## silicon (Si), Au–F complex ($\mathrm{Au_{Si}}$–$\mathrm{F_{i}}$), charge -1, spin 1/2, about Cs symmetry, nucleus: Si with 3 Si at 2.32 to 2.36 Å and 1 Au at 2.43 Å, with the most spin
HSE06 results
remark: sensitive to the k-mesh
net spin on the atom (in its Voronoi cell): 0.270 electrons
net s spin on the atom (in its PAW sphere): 0.024 electrons
net p spin on the atom (in its PAW sphere): 0.104 electrons